DFT results

* ordered Ga0.5Al1.5O3 (R-3), (0001) facet, Al termination above 3 O, Al and Al, from the bulk band edges: HSE06 ionization potential (IP) 7.86 eV